Simulation summary

CaPt5Si2 in Immm by r2SCAN -> avg. Bader vol. (Ca) 13.0 Å3, avg. Bader vol. (Pt) 20.2 Å3, avg. Bader vol. (Si) 9.1 Å3
Ba2BN2Br in R-3m, rhombohedral by r2SCAN+rVV10 -> avg. Bader vol. (Ba) 27.9 Å3, avg. Bader vol. (B) 4.5 Å3, avg. Bader vol. (N) 24.8 Å3, avg. Bader vol. (Br) 40.6 Å3
Ag3OsBr2Cl6 in C2/m by r2SCAN+rVV10 -> avg. Bader vol. (Ag) 19.6 Å3, avg. Bader vol. (Os) 13.4 Å3, avg. Bader vol. (Br) 32.5 Å3, avg. Bader vol. (Cl) 25.1 Å3
Cs3CePu2Te6 in C2/m, monoclinic by r2SCAN+rVV10 -> avg. Bader vol. (Cs) 40.8 Å3, avg. Bader vol. (Ce) 23.2 Å3, avg. Bader vol. (Pu) 23.9 Å3, avg. Bader vol. (Te) 50.2 Å3
Rb2CaCl3F in Immm by r2SCAN+rVV10 -> avg. Bader vol. (Rb) 28.5 Å3, avg. Bader vol. (Ca) 12.2 Å3, avg. Bader vol. (Cl) 35.9 Å3, avg. Bader vol. (F) 18.6 Å3
C12H24Cl2N4NiO18Sr2 in P-1, triclinic by r2SCAN+U+rVV10 -> avg. Bader vol. (Cl) 32.5 Å3
Ba2SrB6O12 in R-3c, rhombohedral by r2SCAN -> avg. Bader vol. (Ba) 25.3 Å3, avg. Bader vol. (Sr) 17.4 Å3, avg. Bader vol. (B) 1.6 Å3, avg. Bader vol. (O) 16.7 Å3
Mn2IrO6 in Pnnm, orthorhombic by r2SCAN+U -> avg. Bader vol. (Mn) 7.0 Å3, avg. Bader vol. (Ir) 11.7 Å3, avg. Bader vol. (O) 11.0 Å3
Ba2AgP3 in Fmmm, orthorhombic by r2SCAN+rVV10 -> avg. Bader vol. (Ba) 26.6 Å3, avg. Bader vol. (Ag) 22.6 Å3, avg. Bader vol. (P) 27.3 Å3
GdV6Sn6 in P6/mmm, hexagonal by r2SCAN -> avg. Bader vol. (Gd) 17.9 Å3, avg. Bader vol. (V) 13.5 Å3, avg. Bader vol. (Sn) 25.1 Å3
LaHfRh in P4/nmm, tetragonal by r2SCAN -> avg. Bader vol. (La) 26.1 Å3, avg. Bader vol. (Hf) 16.4 Å3, avg. Bader vol. (Rh) 30.4 Å3
HoOsB2 in Pnma, orthorhombic by r2SCAN -> avg. Bader vol. (Ho) 13.6 Å3, avg. Bader vol. (Os) 18.0 Å3, avg. Bader vol. (B) 8.7 Å3